formula	space group	theory	remark	energy of mixing ΔE_mix (reference states: GaAlN2 and InAlN2, both in space group Cm) [meV/atom]
In3GaAl4N8	P1	BLYP	doubtful: it includes the strain energy of another functional's geometry	13.53